Simulation summary

Task: estimate the DFT (r2SCAN) result for vacancy-assisted Ga migration in RhAl (space group Pm$\bar{3}$m) (substitutional on the Rh site, paired with a Rh vacancy, chemical potentials limited by the elemental phases or spontaneous vacancy formation, competing compounds neglected) (remark: this method missed its lab check; an upper bound; diffusion in real samples may be far faster).
Answer: activation energy of diffusion with equilibrium vacancies, Rh-rich 5.08 eV and activation energy of diffusion with equilibrium vacancies, Al-rich 3.30 eV

Task: estimate the DFT (r2SCAN) result for vacancy-assisted Ga migration in Ni$_{2}$Si (space group Pnma) (substitutional on the Ni site, paired with a Ni vacancy, b < a < c setting, chemical potentials limited by the elemental phases or spontaneous vacancy formation, competing compounds neglected) (remark: this method missed its lab check; diffusion in real samples may be far faster).
Answer: activation energy of diffusion with equilibrium vacancies, Ni-rich 2.16 eV and activation energy of diffusion with equilibrium vacancies, Si-rich 1.37 eV

Task: estimate the optB86b-vdW on r2SCAN geometries result for vacancy-assisted Ga migration in RuAl (space group Pm$\bar{3}$m) (substitutional on the Ru site, paired with a Ru vacancy, chemical potentials limited by the elemental phases or spontaneous vacancy formation, competing compounds neglected) (remark: the same calculation in r2SCAN missed its lab check; an upper bound; diffusion in real samples may be far faster).
Answer: activation energy of diffusion with equilibrium vacancies, Ru-rich 3.80 eV and activation energy of diffusion with equilibrium vacancies, Al-rich 2.54 eV

Q: What does DFT (r2SCAN) give for Ga migration by the vacancy mechanism in HfN (space group Fm-3m) (on N's site, paired with a vacancy of N, rich limits set by the pure elements or spontaneous vacancies, ignoring other compounds) (remark: this method missed its lab check; diffusion in real samples may be far faster)?
A: The activation energy of diffusion with equilibrium vacancies, Hf-rich is 3.22 eV and the activation energy of diffusion with equilibrium vacancies, N-rich is 4.10 eV.

Q: What does DFT (r2SCAN) give for vacancy-assisted Sn migration in Ni$_{2}$Al$_{3}$ (space group P$\bar{3}$m1) (substitutional on the Al site, paired with an Al vacancy, chemical potentials limited by the elemental phases or spontaneous vacancy formation, competing compounds neglected) (remark: this method missed its lab check; an upper bound; diffusion in real samples may be far faster)?
A: The activation energy of diffusion with equilibrium vacancies, Ni-rich is 2.83 eV and the activation energy of diffusion with equilibrium vacancies, Al-rich is 3.90 eV.

Q: What does RPBE on r2SCAN geometries give for vacancy-assisted Cd migration in V$_{2}$AlC (space group P6$_{3}$/mmc) (occupying the Al lattice site, associated with a missing Al atom) (remark: the same calculation in r2SCAN missed its lab check; diffusion in real samples may be far faster)?
A: The Q with thermal equilibrium vacancies (relative to bulk Al) is 3.36 eV.

Task: estimate the optB86b-vdW on r2SCAN geometries result for vacancy-assisted La migration in NbC (space group Fm$\bar{3}$m) (substitutional on the Nb site, paired with a Nb vacancy, chemical potentials limited by the elemental phases or spontaneous vacancy formation, competing compounds neglected) (remark: the same calculation in r2SCAN missed its lab check; may not be converged with the cell's size; an upper bound; diffusion in real samples may be far faster).
Answer: activation energy of diffusion with equilibrium vacancies, Nb-rich 7.29 eV and activation energy of diffusion with equilibrium vacancies, C-rich 7.17 eV

Task: estimate the RPBE on r2SCAN geometries result for vacancy-assisted Li migration in Ru$_{2}$Al$_{3}$ (space group I4/mmm) (substitutional on the Ru site, paired with a Ru vacancy, chemical potentials limited by the elemental phases or spontaneous vacancy formation, competing compounds neglected) (remark: the same calculation in r2SCAN missed its lab check; an upper bound; diffusion in real samples may be far faster).
Answer: activation energy of diffusion with equilibrium vacancies, Ru-rich 4.99 eV and activation energy of diffusion with equilibrium vacancies, Al-rich 3.31 eV

Task: estimate the optB86b-vdW on r2SCAN geometries result for Os migration by the vacancy mechanism in VN (space group P-6m2) (on V's site, paired with a vacancy of V, rich limits set by the pure elements or spontaneous vacancies, ignoring other compounds) (remark: the same calculation in r2SCAN missed its lab check; diffusion in real samples may be far faster).
Answer: activation energy of diffusion with equilibrium vacancies, V-rich 7.12 eV and activation energy of diffusion with equilibrium vacancies, N-rich 4.38 eV

Task: estimate the RPBE on r2SCAN geometries result for vacancy-assisted Cd migration in Zr (space group P6$_{3}$/mmc) (occupying the Zr lattice site, associated with a missing Zr atom) (remark: the same calculation in r2SCAN missed its lab check on differences between solutes).
Answer: diffusion activation energy at the equilibrium vacancy concentration 2.73 eV and extrinsic diffusion activation energy (fixed vacancy concentration) 0.67 eV

Task: estimate the DFT (r2SCAN) result for vacancy-assisted Na migration in Hf (space group P6$_{3}$/mmc) (occupying the Hf lattice site, associated with a missing Hf atom) (remark: this method missed its lab check on differences between solutes).
Answer: diffusion activation energy at the equilibrium vacancy concentration 3.46 eV and extrinsic diffusion activation energy (fixed vacancy concentration) 0.93 eV

Task: estimate the RPBE on r2SCAN geometries result for vacancy-assisted Sn migration in Mo$_{3}$Si (space group Pm$\bar{3}$n) (substitutional on the Mo site, paired with a Mo vacancy, chemical potentials limited by the elemental phases or spontaneous vacancy formation, competing compounds neglected) (remark: the same calculation in r2SCAN missed its lab check; an upper bound; diffusion in real samples may be far faster).
Answer: activation energy of diffusion with equilibrium vacancies, Mo-rich 3.71 eV and activation energy of diffusion with equilibrium vacancies, Si-rich 3.30 eV

Task: estimate the DFT (r2SCAN) result for vacancy-assisted Cr migration in ScAl (space group Pm$\bar{3}$m) (substitutional on the Al site, paired with an Al vacancy, chemical potentials limited by the elemental phases or spontaneous vacancy formation, competing compounds neglected) (remark: this method missed its lab check; the whole cell distorts, so it may depend on the cell's size; an upper bound; diffusion in real samples may be far faster).
Answer: activation energy of diffusion with equilibrium vacancies, Sc-rich 3.29 eV and activation energy of diffusion with equilibrium vacancies, Al-rich 4.27 eV

Q: What does RPBE on r2SCAN geometries give for vacancy-assisted Cr migration in Ti$_{3}$SiC$_{2}$ (space group P6$_{3}$/mmc) (occupying the Si lattice site, associated with a missing Si atom) (remark: the same calculation in r2SCAN missed its lab check; diffusion in real samples may be far faster)?
A: The Q with thermal equilibrium vacancies (relative to bulk Si) is 2.72 eV.

Q: What does optB86b-vdW on r2SCAN geometries give for vacancy-assisted Ir migration in Au (space group Fm$\bar{3}$m) (occupying the Au lattice site, associated with a missing Au atom) (remark: the same calculation in r2SCAN missed its lab check on differences between solutes)?
A: The diffusion activation energy at the equilibrium vacancy concentration is 2.14 eV and the extrinsic diffusion activation energy (fixed vacancy concentration) is 1.53 eV.

Task: estimate the DFT (r2SCAN) result for Mg migration by the vacancy mechanism in Os (space group P63/mmc) (on Os's site, paired with a vacancy of Os) (remark: this method missed its lab check on differences between solutes).
Answer: diffusion activation energy at the equilibrium vacancy concentration 6.10 eV and extrinsic diffusion activation energy (fixed vacancy concentration) 2.82 eV

Task: estimate the optB86b-vdW on r2SCAN geometries result for Ag migration by the vacancy mechanism in NbN (space group P-6m2) (on Nb's site, paired with a vacancy of Nb, rich limits set by the pure elements or spontaneous vacancies, ignoring other compounds) (remark: the same calculation in r2SCAN missed its lab check; diffusion in real samples may be far faster).
Answer: activation energy of diffusion with equilibrium vacancies, Nb-rich 5.83 eV and activation energy of diffusion with equilibrium vacancies, N-rich 3.16 eV

Q: What does DFT (r2SCAN) give for vacancy-assisted vanadium migration in Mo$_{2}$C (space group Pbcn) (on the Mo site, paired with a V_Mo, axes a < c < b, rich limits from the pure elements or spontaneous vacancy formation, competing phases ignored) (remark: this method missed its lab check; a structure wasn't relaxed in its final electronic state; diffusion in real samples may be far faster)?
A: The activation energy of diffusion with equilibrium vacancies, Mo-rich is 5.05 eV and the activation energy of diffusion with equilibrium vacancies, C-rich is 4.79 eV.

Task: estimate the PBEsol on r2SCAN geometries result for vacancy-assisted Li migration in V$_{2}$N (space group P$\bar{3}$1m) (substitutional on the V site, paired with a V vacancy, chemical potentials limited by the elemental phases or spontaneous vacancy formation, competing compounds neglected) (remark: the same calculation in r2SCAN missed its lab check; a structure wasn't relaxed in its final electronic state; diffusion in real samples may be far faster).
Answer: activation energy of diffusion with equilibrium vacancies, V-rich 5.58 eV and activation energy of diffusion with equilibrium vacancies, N-rich 3.90 eV

Q: What does PBEsol on r2SCAN geometries give for vacancy-assisted K migration in RuSi (space group Pm$\bar{3}$m) (substitutional on the Si site, paired with a Si vacancy, chemical potentials limited by the elemental phases or spontaneous vacancy formation, competing compounds neglected) (remark: the same calculation in r2SCAN missed its lab check; may not be converged with the cell's size; diffusion in real samples may be far faster)?
A: The activation energy of diffusion with equilibrium vacancies, Ru-rich is 2.17 eV and the activation energy of diffusion with equilibrium vacancies, Si-rich is 3.09 eV.

Q: What does optB86b-vdW on r2SCAN geometries give for vacancy-assisted Mg migration in Re (space group P6$_{3}$/mmc) (occupying the Re lattice site, associated with a missing Re atom) (remark: the same calculation in r2SCAN missed its lab check on differences between solutes)?
A: The diffusion activation energy at the equilibrium vacancy concentration is 4.81 eV and the extrinsic diffusion activation energy (fixed vacancy concentration) is 1.47 eV.

Task: estimate the RPBE on r2SCAN geometries result for Ag migration by the vacancy mechanism in ZrC (space group Fm-3m) (on C's site, paired with a vacancy of C, rich limits set by the pure elements or spontaneous vacancies, ignoring other compounds) (remark: the same calculation in r2SCAN missed its lab check; diffusion in real samples may be far faster).
Answer: activation energy of diffusion with equilibrium vacancies, Zr-rich 3.00 eV and activation energy of diffusion with equilibrium vacancies, C-rich 3.88 eV

Task: estimate the optB86b-vdW on r2SCAN geometries result for vacancy-assisted La migration in TiN (space group Fm$\bar{3}$m) (substitutional on the Ti site, paired with a Ti vacancy, chemical potentials limited by the elemental phases or spontaneous vacancy formation, competing compounds neglected) (remark: the same calculation in r2SCAN missed its lab check; diffusion in real samples may be far faster).
Answer: activation energy of diffusion with equilibrium vacancies, Ti-rich 5.77 eV and activation energy of diffusion with equilibrium vacancies, N-rich 3.26 eV

Q: What does optB86b-vdW on r2SCAN geometries give for vacancy-assisted La migration in Nb (space group Im$\bar{3}$m) (occupying the Nb lattice site, associated with a missing Nb atom) (remark: the same calculation in r2SCAN missed its lab check on differences between solutes)?
A: The diffusion activation energy at the equilibrium vacancy concentration is 2.95 eV and the extrinsic diffusion activation energy (fixed vacancy concentration) is 0.15 eV.